K3Bi5O12 (space group Pm, no. 6) by DFT (r2SCAN) → ρ_calc 7.34 g/cc, energy relative to competing phases 24 meV per atom, energy of cohesion 3.67 eV per atom, N(EF) 0.09 per eV per atom
TlIn3S5 (space group C2/m, no. 12) by DFT (PBE) → ρ_calc 5.19 g/cc, energy relative to competing phases 0 meV per atom, energy of cohesion 3.25 eV per atom
TiNbO4 (space group C2/m, no. 12) by r2SCAN+D4 → formation energy per atom -3.09 eV per atom
KBiCl2F6 (space group P63/mmc, no. 194) by derived from G₀W₀@HSE06 → G0W0 correction to the HSE06 band gap 3.21 eV
LuSbO4 (space group P2/c, no. 13) by DFT (r2SCAN) → ρ_calc 8.03 g/cc, energy relative to competing phases 18 meV per atom, energy of cohesion 5.62 eV per atom
Co2ICl3 (space group C2) by DFT (r2SCAN) → atomic volume 29.6 Å3/atom
ThCr2Si2-type SrPd2Sb2 (space group I4/mmm) by DFT (r2SCAN) → formation energy per atom -0.82 eV per atom
ZnTiN2 (space group P3m1, no. 156) by HSE06, on the structure from r2SCAN, of the electrons alone, at long wavelengths → n (HSE06) 2.993, HSE06 birefringence 0.419
Sc5ZrSi4 (space group P4/m, no. 83) by DFT (PBE) → atomic volume 19.2 Å3/atom
GdFe6Sn6 (space group P6/mmm, no. 191) by DFT (r2SCAN) → atomic volume 17.7 Å3/atom
Hf2WO7 (space group P-3, no. 147) by DFT (PBE) → ρ_calc 7.13 g/cc, energy relative to competing phases 88 meV per atom, energy of cohesion 7.17 eV per atom
CuAuCl4 (space group P2/c, no. 13) by r2SCAN+D4 → atomic volume 23.9 Å3/atom
Ac3SnS3 (space group C2, no. 5) by hybrid DFT (HSE06) → calculated band gap Eg 0.60 eV
PbHgF3 (space group Cmce) by DFT (r2SCAN) → ε∞ (r2SCAN) 3.97
PbGeTe2 (space group R3m) by r2SCAN+rVV10 → magnetic moment per atom 0.00 Bohr magnetons per atom
Ti7C2O3N2 (space group R-3m, no. 166) by DFT (r2SCAN) → ρ_calc 5.25 g/cc, energy relative to competing phases 33 meV per atom, energy of cohesion 6.77 eV per atom, N(EF) 0.48 per eV per atom